DFT results

Compound; Space group; Case; experiment; Method; Remark; Result
decomposition of surface-bound CH2OH to surface-bound CHOH and H on Ru(0001) with 3.9 coadsorbed O atoms per nm²; -; A = 1.02 nm²; -; RPBE//rev-vdW-DF2; not checked against measurements; surface reaction energy ΔE, each adsorbate in its own cell -0.12 eV
CH2CHCHCH2 adsorbed on Si-terminated C54-TiSi2(111); -; -; -; rev-vdW-DF2; -; "zero-point energy change on adsorption (ΔZPE) 0.04 eV; net Bader charge of the adsorbate -1.21 e; ΔΦ upon adsorption (1 adsorbate per 1.36 nm²) -0.37 eV; maximum harmonic vibrational wavenumber of the adsorbate 3039 1/cm"
m-hafnium(IV) oxide; -; N–H complex (N_i–H_i), total spin moment of 1 μB in the +1 charge state and 0 μB in the 0 charge state, with a metastable structure in the 0 charge state; -; r2SCAN + one-dimensional multiphonon theory with HSE06 coupling; "one charge is never the lowest (negative U); other routes probably dominate; such values missed their lab check badly, and real capture can be far faster"; electron capture cross section by direct multiphonon emission at room temperature for the defect in charge state +1 7e-20 cm²
slab model of the tetragonal ZrO2 (101) surface (P42/nmc, free-standing, 5 cation layers); -; hkl in the 3.6 × 3.6 × 5.2 Å cell setting, 3 NH3/45 Å² adsorbed on each face; -; r2SCAN+rVV10; "not checked against measurements; it may have no barrier to the lower form; sensitive to the arrangement of H; only metastable; the k-mesh can miss a band edge"; "E_vac − E_VBM averaged over both surfaces 4.59 eV; electron affinity χ (two-surface average) 0.68 eV; calculated E_gap (counting any surface states) 3.91 eV"
neutral Si–Ge bond hydrolysis in SiH(OH)2–GeH3 (SiGe cluster model) in water; -; 3 additional explicit water molecules, pure water, direct pathway without an adduct, not the lowest path found; -; ωB97M-V/SMD//B3LYP-D4; "this method missed its lab check; ωB97M-V's barriers for Ge and SiGe are far above those from measured etch rates"; Gibbs energy of activation at 25 °C taken as the largest increase from the reactants or any preceding minimum 78.6 kJ/mol
bare Mo(110) surface; -; "reaction Mo(MeCp)(CO)2(NO) → O* + C8H7MoNO2* (Mo(MeCp)(CO)2(NO) = dicarbonyl(methylcyclopentadienyl)(nitrosyl)molybdenum) at a full inhibitor layer of acetylacetone (enol) (bound by Hacac → C5H7O2* + ½ H2; 3.3 per nm²), supercell area of 1.54 nm²"; -; rev-vdW-DF2//r2SCAN+rVV10; "not checked against measurements; a spectator ligand has slipped on or left its metal; the inhibitors move aside, over an unknown barrier"; reaction energy from the separated reactants to the adsorbed products -0.64 eV
TiAl; P4/mmm; P trapped at a vacancy of Ti, P next to 7 Ti and 5 Al, one Al atom moved from its own site to a site of Ti; -; r2SCAN; "run without spin, though r2SCAN would give the crystal moments; rough, from a coarse k-mesh"; relaxation volume -6.3 Å^3
gas-phase ligand-exchange reaction MoO2I2 + SiH2Cl2 → MoH(O)2I + SiHCl2I; -; -; -; transition-state theory with Eckart tunneling on PW6B95-D3(BJ)//ωB97X-D3(BJ); not checked against measurements; "base-10 logarithm of the limiting high-pressure rate constant k_∞ in cm³ molecule⁻¹ s⁻¹ at 100 °C -29.7; base-10 logarithm of the limiting high-pressure rate constant k_∞ in cm³ molecule⁻¹ s⁻¹ at 200 °C -26.7; base-10 logarithm of the limiting high-pressure rate constant k_∞ in cm³ molecule⁻¹ s⁻¹ at 300 °C -24.7; base-10 logarithm of the limiting high-pressure rate constant k_∞ in cm³ molecule⁻¹ s⁻¹ at 400 °C -23.3"
SiCH3* → CH3* + Si* on Co(0001); -; -; -; r2SCAN+rVV10//rev-vdW-DF2; the same calculation in rev-vdW-DF2 missed its lab check; E_a from the adsorbed reactant 1.39 eV
elemental silicon; -; Os interstitial defect, most stable geometry for each charge state; Si (Fd-3m): defect level above the valence band = 0.3 eV (for Os, donor, interstitial (uncertain)); r2SCAN; -; "(+1/0) thermodynamic transition level above the valence band edge 0.13 eV; dε(+1/0)/dP, referenced to the VBM -5 meV/GPa; pressure derivative of the (+1/0) level depth below the conduction-band minimum -13 meV/GPa"
C; Fd-3m; N on C's site next to interstitial H, in its lowest form at each charge; -; HSE06; -; "Fermi level above E_V at which the stable charge state changes between +1 and 0, for a hydrostatic volume change of -1.5% 0.821 eV; Fermi level above E_V at which the stable charge state changes between +1 and 0, for a hydrostatic volume change of +1.5% 0.811 eV; charge transition level ε(+1/0) relative to the VBM at -2% biaxial strain in the (001) plane, most favorable defect orientation 0.679 eV; charge transition level ε(+1/0) relative to the VBM at +2% biaxial strain in the (001) plane, most favorable defect orientation 0.547 eV; ε(+1/0) − E_VBM for the lowest-energy orientation under [110] uniaxial stress at -1% strain 0.737 eV; ε(+1/0) − E_VBM for the lowest-energy orientation under [110] uniaxial stress at +1% strain 0.718 eV"
LaPd2Ga3; P6/mmm; r2SCAN structure; -; r2SCAN+SOC + Boltzmann transport with a constant relaxation time; the same calculation in r2SCAN missed its lab check on Hall coefficients for a constant mean free path; "ordinary Hall coefficient R_0 at 295 K in a weak field parallel to a (negative for electron-like carriers) 1.24 ×10⁻¹⁰ m³/C; normal Hall coefficient at 295 K in a weak magnetic field parallel to c (negative for n-type conduction) 0.727 ×10⁻¹⁰ m³/C; orientation-averaged normal Hall coefficient at 295 K (low field, negative for n-type conduction) 1.07 ×10⁻¹⁰ m³/C"